First-principles data

* triclinic TlLa15AcIr15O48 (P1, #1): r2SCANh density 9.99 g/cc
* tetragonal Ag2ZnSiSe4 (I-4, #82): r2SCAN meta-GGA density 5.38 g/cc, energy relative to the most stable decomposition products 6 meV/atom, energy of cohesion 3.22 eV per atom
* LaCdSb2 (P4/nmm): r2SCAN+rVV10 density 7.41 g/cc, energy relative to the most stable decomposition products 66 meV/atom, energy of cohesion 3.56 eV per atom, N(EF) 0.58 per eV per atom
* trigonal TaMoC (P-3m1, #164): DFT (PBEsol) density 12.39 g/cc, energy relative to the most stable decomposition products 54 meV/atom, N(EF) 0.39 per eV per atom
* tetragonal NaSc5Ir4Au2 (P4/mmm, #123): r2SCAN meta-GGA density 11.02 g/cc, energy relative to the most stable decomposition products 15 meV/atom, energy of cohesion 5.66 eV per atom, N(EF) 0.23 per eV per atom
* tetragonal SrY6ThON7 (P4/mmm, #123): r2SCAN+rVV10 density 6.59 g/cc, energy relative to the most stable decomposition products 44 meV/atom, energy of cohesion 6.52 eV per atom, N(EF) 0.12 per eV per atom
* monoclinic TlCu7Pd24S14 (Cm, #8): r2SCAN meta-GGA density 8.47 g/cc, energy of cohesion 3.98 eV per atom, N(EF) 0.38 per eV per atom
* Mo5N8 (P2/m): r2SCAN meta-GGA density 7.40 g/cc, energy of cohesion 5.59 eV per atom, N(EF) 0.06 per eV per atom
* hexagonal NaGeP (P63mc, #186): r2SCAN+rVV10 density 3.29 g/cc, energy relative to the most stable decomposition products -13 meV/atom, energy of cohesion 3.27 eV per atom
* Ba4Pt3Si20 (Pm-3n): r2SCAN meta-GGA density 5.05 g/cc, energy relative to the most stable decomposition products 5 meV/atom, energy of cohesion 4.81 eV per atom, N(EF) 0.44 per eV per atom
* cubic Mg4Rh6PtAs6 (Im-3m, #229): r2SCAN meta-GGA density 8.40 g/cc, energy relative to the most stable decomposition products 38 meV/atom, energy of cohesion 4.34 eV per atom, N(EF) 0.33 per eV per atom
* cubic MoAl4 (Im-3m, #229): r2SCAN meta-GGA density 3.33 g/cc, energy of cohesion 4.05 eV per atom; vs observed: MoAl4 (Cm): density = 4.287 g/cm³ (X-ray)
* orthorhombic NbFe6Ge6 (Immm, #71): r2SCAN meta-GGA density 8.08 g/cc, energy relative to the most stable decomposition products 36 meV/atom, energy of cohesion 4.53 eV per atom, N(EF) 0.38 per eV per atom
* tetragonal NaIr5P3 (P4/nmm, #129): r2SCAN meta-GGA density 12.95 g/cc, energy relative to the most stable decomposition products 48 meV/atom, energy of cohesion 5.72 eV per atom, N(EF) 0.26 per eV per atom
* monoclinic La5YIr3 (Cm, #8): r2SCAN meta-GGA density 8.12 g/cc, energy relative to the most stable decomposition products 19 meV/atom, energy of cohesion 5.69 eV per atom, N(EF) 0.83 per eV per atom
* rhombohedral CaThB4C2 (R-3m, #166): r2SCAN meta-GGA density 5.80 g/cc, energy relative to the most stable decomposition products 70 meV/atom, energy of cohesion 6.45 eV per atom, N(EF) 0.24 per eV per atom